Computed values

We ran r2SCAN-D4/SMD//B3LYP-D4 with no outer waters on the aqueous conversion of [Ag(NH3)(H2O)3]⁺ (roughly tetrahedral, singlet) to [Ag(NH3)(H2O)2]⁺ (T-shaped, singlet) (balanced by liquid water) (remark: not checked against measurements) and found that its standard Gibbs energy change at 25 °C is -7.3 kJ/mol.

When an O atom (bonded to 4 Zn; 3.11 Å from the defect) at an O vacancy (charge +2; the missing O was bonded to 4 Zn; nearest metals Zn at 2.1 Å, Zn at 2.4 Å, Zn at 2.5 Å, Zn at 2.9 Å and Ga at 3.0 Å) in amorphous gallium-zinc oxide (1:2 Ga:Zn) is calculated with r²SCAN (remark: such values missed their lab check; a learned potential made the glass; includes a lasting rearrangement of the glass; the sign means little, as η is near 1), the quadrupole coupling C_Q of ¹⁷O is -2.29 MHz and the field-gradient asymmetry η is 0.92.

We ran r2SCAN + transition-state theory with r2SCAN vibrations on Co vacancy in CoSi (P213) (remark: this method missed its lab check on diffusion in compounds) and found that its log10 of the defect's own diffusion coefficient in cm²/s at 300 °C is -29.6.

We ran PBE0-D3(BJ)//ωB97X-D3(BJ) on the gas-phase reaction e + WOI₂ → WOI + I⁺ + 2e (remark: not checked against measurements; includes a large, rough spin-orbit shift) and found that its thermochemical threshold energy at 0 K is 13.75 eV.

We ran RPBE//r2SCAN+rVV10 on fluorinated monoclinic ZrO₂(001) carrying 7.5 μ-F per nm², after 3.7 HF per nm² have adsorbed (1.07 nm² cell) and found that its shift of the vacuum level from the unmodified surface (against the potential deep in the slab) is 0.08 eV.

We ran ωB97M-V//r2SCAN+rVV10 on the ligand transfer F* + Ga(CH3)3 → CH3* + GaF(CH3)2, which hands CH3 to a top Ga atom (originally bonded to 3 F and 2 O) on fluorinated β-Ga₂O₃(010) with 11.6×10¹⁴ F/cm² (1.37 nm² cell) (remark: not checked against measurements; the surface is metastable, as it has a lower form) and found that its reaction energy (from the separated reactants to the adsorbed products, before desorption) is -2.53 eV and its reaction energy (from the separated reactants to the separated products, in the surface's lowest form found) is -0.32 eV.

We ran HSE06-D3(BJ)//r2SCAN+rVV10 on the etch step (*Si)2(*SiCl)GeCl → the surface without it + GeCl2(g) (GeCl2 leaving, with its neighbour's Cl; Ge in place of the reacting Si atom) on Si(100)(2×1)-Cl, one Cl atop each dimer atom (1.18 nm² cell) (remark: r2SCAN+rVV10 missed its lab check on desorption; for the first to leave a perfect terrace; other bonds change too) and found that its reaction energy (to the separated products) is 5.26 eV.

We ran LAK on r2SCAN geometries on an O atom (bonded to 1 In, 1 Ga and 1 Zn; 3.24 Å from the defect) at interstitial H (charge -1; as a hydroxyl; nearest metals Ga at 2.5 Å, In at 2.8 Å, Zn at 3.1 Å, Ga at 3.2 Å and Zn at 5.4 Å) in reduced-density amorphous InGaZnO₄ (ρ = 5.24 g cm⁻³) (remark: such values missed their lab check; a learned potential made the glass; it may ionize in a larger cell; metals trap two of the electrons, and in HSE06 such forms are almost never as stable as charge +1; includes a lasting rearrangement of the glass; the sign means little, as η is near 1) and found that its quadrupole coupling C_Q of ¹⁷O is -4.00 MHz.

When wurtzite GaN with Lu on 8.33% of the cation sites ((0001) film at -1% biaxial strain, one quasi-random Ga44Lu4N48 cell) is calculated with r2SCAN+rVV10, the mean Born effective charge of Ga (perpendicular to c) is 2.64 e, the mean Born effective charge of Ga (along c) is 2.78 e, the mean Born effective charge of Lu (perpendicular to c) is 2.83 e, the mean Born effective charge of Lu (along c) is 3.08 e, the mean Born effective charge of N (perpendicular to c) is -2.66 e and the mean Born effective charge of N (along c) is -2.80 e.

We ran r2SCAN + T-matrix and Boltzmann transport on a substitutional bismuth impurity at the magnesium site in MgO (magnesium oxide) (Fm3̄m) (charge +1, no free-carrier scattering) (remark: this method missed its lab check on dopants that give free carriers; the defect's scattering is probably a little low) and found that its lattice thermal conductivity at 300 K (1e17 defects/cm³) is 53.7 W/(m K), its lattice thermal conductivity at 300 K (1e18 defects/cm³) is 53.1 W/(m K), its lattice thermal conductivity at 300 K (1e19 defects/cm³) is 49.0 W/(m K), its lattice thermal conductivity at 300 K (1e20 defects/cm³) is 32.7 W/(m K) and its lattice thermal conductivity at 300 K (1e21 defects/cm³) is 11.3 W/(m K).

We ran RPBE on r2SCAN+rVV10 geometries on Zr (single atom) / free-standing pristine 1L 1H-MoSe₂ (remark: not checked against measurements; a trap on the path costs more to leave; assumes that the spin changes freely) and found that its barrier to pass through the sheet from where it lands is 0.48 eV.

When surface decomposition of AlH₂* to AlH* + H* on the Al termination of Al₃Ti(110) is calculated with rev-vdW-DF2 (remark: this method missed its lab check), the activation barrier from the adsorbed reactant is 0.30 eV.

When CF₂ adsorbed at aminated monoclinic HfO₂(001) (bridging NH₂: 3.8 nm⁻², bridging OH: 3.8 nm⁻²) (coverage 0.95 per nm², intact) is calculated with HSE06-D3//r2SCAN+rVV10 (remark: not checked against measurements; the surface is metastable, as it has a lower form; at best metastable, as a reacted form is lower in r2SCAN+rVV10; a bond of the surface opens), the adsorption energy (negative if bound) is -1.47 eV.

When an isolated neutral K–Sr atom pair (lowest electronic state found, the interaction energy over the bare nuclei's repulsion) is calculated with scalar-relativistic r2SCAN (remark: not checked against measurements), the screening function (0.25 Å apart) is 0.190, the screening function (0.3 Å apart) is 0.149, the screening function (0.35 Å apart) is 0.121, the screening function (0.4 Å apart) is 0.0986, the screening function (0.45 Å apart) is 0.0786 and the screening function (0.5 Å apart) is 0.0637.

We ran r²SCAN on P at the Σ5 symmetric tilt grain boundary on the (210) plane with [001] tilt axis in fcc Rh (most stable interstitial site, one solute atom per 0.81 nm²) (remark: this method missed its lab check) and found that its segregation energy from a substitutional site in bulk Rh (negative if bound) is -1.89 eV.

We ran HSE06 on NiPd₂Te₂ (Ibam) (r2SCAN structure, axes c < a < b) and found that its ballistic conductance per area (across the (001) plane) is 0.410 ×10¹⁵ S/m², its ballistic conductance per area (across the (100) plane) is 0.399 ×10¹⁵ S/m², its ballistic conductance per area (across the (010) plane) is 0.448 ×10¹⁵ S/m², its ballistic conductance per area (across the (110) plane) is 0.429 ×10¹⁵ S/m², its ballistic conductance per area (across the (101) plane) is 0.410 ×10¹⁵ S/m² and its ballistic conductance per area (across the (011) plane) is 0.426 ×10¹⁵ S/m².

We ran B3LYP-D4/C-PCM with no outer waters on [TiCl₄(H₂O)₂] dissolved in water (octahedral, singlet) and found that its shortest bond length from Ti to Cl is 2.249 Å, its longest bond length from Ti to Cl is 2.307 Å and its bond length from Ti to water is 2.177 Å.

We ran HSE06 on I on As's site in zinc-blende AlAs (F-43m) (remark: a further charge may be stable) and found that its highest stable charge is 2 e and its lowest stable charge is 0.00 e.

When the reaction [C4H9O3P]H* + MoO2Cl2 → [C4H9O3P]MoO2Cl* + HCl at a full inhibitor layer of butylphosphonic acid (bound by BuPO3H2 + OH* → PC4H10O3* + H2O; 3.4 per nm²) on a-SiO₂ with an OH site density of 4.1 sites/nm² (1.45 nm² cell, gas at 10 Pa) is calculated with transition-state theory on HSE06-D3(BJ)//r2SCAN+rVV10 (remark: not checked against measurements; one patch of a glass that a learned potential made; the slab has a lower form; with estimated vibrations), the Arrhenius activation energy of the reaction from the adsorbed state (400 °C) is 0.49 eV, the log10 of the rate constant of the reaction from the adsorbed state in s⁻¹ (400 °C) is 9.6 and the log10 of the reaction probability per collision (400 °C) is -2.0.

When a shorted capacitor of polar (Pca21) Hf0.5Zr0.5O2 (001) between Si-ended WSi2(001) electrodes (8 cation planes thick, ordered alloy, tetragonal WSi2 strained to fit the film, abrupt single-domain model, polarization counted from cubic fluorite, at the interface that the polarization points away from) is calculated with r2SCAN+rVV10 (remark: not checked against measurements), the areal density of contacts from the film's O to the electrode's Si is 7.6 per nm², the shortest length of contacts from the film's O to the electrode's Si is 1.66 Å, the mean length of contacts from the film's O to the electrode's Si is 1.68 Å, the areal density of contacts from the film's O to the electrode's W is 1.9 per nm², the shortest length of contacts from the film's O to the electrode's W is 2.32 Å and the mean length of contacts from the film's O to the electrode's W is 2.32 Å.

When a C atom (in C3H9Si; bonded to 3 H and Si; C-Si 1.86 Å; one of 2 alike) of the adsorbed product of the step SiMe3(NMe2) → SiMe3* + NMe2* on bare rutile TiO2(110) (coverage 0.87 per nm²) is calculated with PBEsol ΔSCF on r2SCAN+rVV10 geometries (remark: not checked against measurements; the product may have lower forms), the core-level C 1s binding-energy shift (relative to C bonded to 3 H and Si in gaseous SiMe3(NMe2)) is -0.22 eV.

We ran HSE06 on r2SCAN geometries on an In atom (bonded to 5 O; 3.50 Å from the defect) at interstitial H (charge -1; as H on metal; nearest metals In at 1.8 Å, In at 2.0 Å, In at 2.8 Å, In at 3.2 Å and In at 3.3 Å) in amorphous-phase In₂O₃ (remark: such values missed their lab check, which had only other elements; a learned potential made the glass; usually not the lowest form at this charge) and found that its quadrupole coupling C_Q of ¹¹⁵In is 279 MHz.

When a vacancy on an O site in a stack of amorphous ZrO₂ with TiN(001) electrodes on both sides (7.9 Å from the electrode's outer plane at interface 1, in the amorphous ZrO2, at a site bonded to 4 Zr, 8.6×10¹³ per cm²) is calculated with r²SCAN (remark: one site in one model; only metastable here; includes a wider rearrangement of the stack; a lone defect's would differ; not checked against measurements), the formation energy at the electrode's Fermi level (against O2 molecules) is 5.80 eV, the scavenging energy to move this site's O into the electrode (negative if favourable) (between the electrode's inner atoms) is 7.42 eV and the scavenging energy to move this site's O into the electrode (negative if favourable) (in a vacancy of N that the electrode already has) is 1.18 eV.

We ran rev-vdW-DF2//r2SCAN+rVV10 on H2O adsorbed on a full inhibitor layer of aniline (bound by aniline → C6H6N* + ½ H2; 2.0 per nm²) on bare W(110) (1.48 nm² cell) (remark: r2SCAN+rVV10 missed its lab check on layers' densities and losses; includes a rearrangement of the surface) and found that its molecular adsorption energy (negative if bound) is -0.70 eV.